Calculations on the point defect N_O (next to 2 Al and 1 Si) in Al2Ga2O8Si (Cm) (6.25% N) with DFT-r2SCAN yield a net spin magnetization integrated over the cell of 1 μ_B and a largest local magnetic moment (spin contribution) of 0.575 μ_B. With GFN1-xTB (tight binding), we obtain for Al4As2PSb (Pm) a highest zone-center phonon frequency of the computed cell of 413.5 cm^-1 and a mixing energy relative to Al4As3Sb and Al4P3Sb in the Pmm2 structure of -10.73 meV per atom. Calculations on the neutral point defect V_Si (site 4 of 4) in HfSi4Ti3 (Pm) (32-atom cell, from the pure elements) with optB88-vdW (remark: doubtful: it includes the strain energy of another functional's geometry) yield a formation enthalpy of 2.36 eV. Calculations on Al2InB3SbAs5 (Cm) with DFT-r2SCAN yield an average nearest-neighbor distance around Sb (CN = 3) of 2.396 Å and an average nearest-neighbor distance around As (CN = 3) of 2.263 Å. With CHGNet 0.3.0 (machine-learned potential), we obtain for the (110) tantalum tetratelluride surface (P4/mcc) (13.8 Å film) an E_surf of 0.01 J/m^2. With DFT-PBE, we obtain for the (10-10) 4H-silicon carbide surface (10.7 Å film, hydrogen-capped) an ionization potential (IP) of 4.96 eV. With RPBE, we obtain for the point defect Ge_Si (next to 1 Mo, 5 Si and 4 W) in MoSi8W3 (Pmmm) (1 in 16) a D(E) averaged from about 0.4 eV below to about 0.4 eV above EF of 0.142 states/eV per atom. Calculations on the neutral point defect V_O in C-type yttria (40-atom cell, O-rich) with r2SCAN+D3(BJ) yield a formation enthalpy of 7.12 eV.